Simulation summary

- SnGa4Te7 (Pc): revM06 computed Eg^dir 3.324 eV
- Ca2 O3 Zn1 (P-3m1): mBEEF average electron effective mass 0.43 m_0
- SrB2PtO6 (R-3), -1.2% biaxial strain in the (0001) plane: r2SCAN V/N 11.5 Å³/atom
- Al4 As1 In3 P6 (R3m): PBEsol computed bandgap 0.52 eV
- C1 Mg1 N2 (R-3m), under biaxial strain of -1% in the (11-20) plane: r2SCAN computed bandgap 4.33 eV
- AgBC4N4 (P-43m), at 3 GPa: GLLB-SC (remark: doubtful: the differences between the cells may be largely numerical noise or rounding) average electron effective mass 3.15 m_0
- S1 Te1 Ti1 (I212121): MACE-MPA-0 (machine-learned potential) V/N 32.2 Å³/atom
- ordered NiSe1.5S0.5 (C2/m), under biaxial strain of +0.75% in the (010) plane: LDA computed bandgap 0.00 eV